DFT results

Q: What does optB86b-vdW give for ScBr2I (C2/m, No. 12)?
A: The calculated widest gap in the density of states around EF is 2.357 eV and the calculated energy gap between occupied and unoccupied states is 2.357 eV.

Task: estimate the HISS result for a substitutional Pt impurity at the Pd site in a sheet of palladium fluoride PdF4 (1 out of 4) (remark: doubtful).
Answer: calculated widest gap in the density of states around EF 1.682 eV